Calculated properties

Calculations on an H atom (neighbours Zn at 1.85 Å (which has 4 O), In at 2.07 Å (5 O), In at 2.24 Å (5 O); nearest O at 2.85 and 2.85 Å) at an O vacancy holding two H (charge +2; as one H on metal and a hydroxyl; the missing O was bonded to 2 In and 2 Zn; nearest metals Zn at 1.9 Å, In at 2.2 Å, In at 2.2 Å, Zn at 2.6 Å and Zn at 3.5 Å) in a-InGaZnO (In:Ga:Zn = 2:1:1) with HSE06 on r2SCAN geometries (remark: such values missed their lab check, which had only other elements; a learned potential made the glass) yield a ²H quadrupole coupling constant C_Q of 0.030 MHz and an electric-field-gradient (EFG) asymmetry η of 0.80.